According to r²SCAN, Ca2Cu4Zn3Al (space group P-4m2) has a Cu 3d electron count per atom (filled states) of 9.8, a mean energy of the filled copper 3d states measured from the Fermi level of -3.19 eV, a Zn 3d electron count per atom (filled states) of 10, a mean energy of the filled zinc 3d states measured from the Fermi level of -7.44 eV, an Al 3p electron count per atom (filled states) of 3.1 and a mean energy of the filled aluminum 3p states measured from the Fermi level of -2.78 eV.

According to r2SCAN+rVV10, Rb₂CuHgCl₅ (space group Cmc2₁, orthorhombic) has a Rb 4p electron count per atom (filled states) of 6.0, a Rb 4p-band center vs. VBM (occupied states) of -10.73 eV, a Cu 3d electron count per atom (filled states) of 9.8, a Cu 3d-band center vs. VBM (occupied states) of -0.64 eV, a Hg 5d electron count per atom (filled states) of 10 and a Hg 5d-band center vs. VBM (occupied states) of -7.26 eV.

According to r²SCAN, Ag13Sb2 (space group P-1) has an Ag 4d electron count per atom (filled states) of 9.9, a mean energy of the filled silver 4d states measured from the Fermi level of -4.90 eV, a Sb 5s electron count per atom (filled states) of 1.8, a mean energy of the filled antimony 5s states measured from the Fermi level of -9.58 eV, a Sb 5p electron count per atom (filled states) of 3.9 and a mean energy of the filled antimony 5p states measured from the Fermi level of -3.63 eV.

According to r2SCAN+rVV10, ScInSe₃ (space group Cmc2₁, orthorhombic) has a Sc 3d electron count per atom (filled states) of 1.6, an In 5s electron count per atom (filled states) of 1.0, an In 5s-band center vs. VBM (occupied states) of -5.90 eV, an In 5p electron count per atom (filled states) of 1.6, a Se 4p electron count per atom (filled states) of 4.6 and a Se 4p-band center vs. VBM (occupied states) of -2.14 eV.

At the r²SCAN level, La2ZnSi (space group Fm-3m) shows a La 5d electron count per atom (filled states) of 2.4, a mean energy of the filled lanthanum 5d states measured from the Fermi level of -2.00 eV, a La 4f electron count per atom (filled states) of 0.2, a mean energy of the filled lanthanum 4f states measured from the Fermi level of -1.24 eV, a Zn 3d electron count per atom (filled states) of 9.9 and a mean energy of the filled zinc 3d states measured from the Fermi level of -7.48 eV.

According to r²SCAN, ScHf2Ni3 (space group P4/mmm) has a Sc 3d electron count per atom (filled states) of 1.9, a mean energy of the filled scandium 3d states measured from the Fermi level of -2.06 eV, a Hf 5d electron count per atom (filled states) of 3.2, a mean energy of the filled hafnium 5d states measured from the Fermi level of -2.87 eV, a Ni 3d electron count per atom (filled states) of 8.8 and a mean energy of the filled nickel 3d states measured from the Fermi level of -2.32 eV.

According to r²SCAN, Ba₂Ir₂In (space group C2/c, monoclinic) has an In 5p electron count per atom (filled states) of 2.4 and a mean energy of the filled indium 5p states measured from the Fermi level of -2.35 eV.

At the r²SCAN level, La₂Ru₃Ir (space group R3̄m, rhombohedral) shows an Ir 5d electron count per atom (filled states) of 7.9 and a mean energy of the filled iridium 5d states measured from the Fermi level of -2.51 eV.